DFT results

Within RPBE on rescaled r2SCAN geometries, Ti (titanium) (#194) (remark: not checked against measurements) is found to have an area-normalized bulk ballistic conductance G_bal/A along [11-2-3] at 300 K of 0.670 ×10¹⁵ S/m².
Within RPBE on rescaled r2SCAN geometries, Ta2N (P-3m1) (remark: not checked against measurements) is found to have an area-normalized bulk ballistic conductance G_bal/A along [2-1-10] at 300 K of 0.679 ×10¹⁵ S/m².
Within r²SCAN, TaN (tantalum nitride) (#225) (remark: not checked against measurements) is found to have an area-normalized bulk ballistic conductance G_bal/A along [1-10] at 300 K of 1.65 ×10¹⁵ S/m².
Within PBEsol on rescaled r2SCAN geometries, Ru2Al3 (#139) (remark: not checked against measurements) is found to have an area-normalized bulk ballistic conductance G_bal/A along [100] at 300 K of 0.493 ×10¹⁵ S/m².
HfN (hafnium nitride) (#225) was studied in PBEsol + non-self-consistent spin-orbit coupling on rescaled r2SCAN geometries (remark: not checked against measurements), where its area-normalized bulk ballistic conductance G_bal/A along [100] at 300 K equals 1.05 ×10¹⁵ S/m².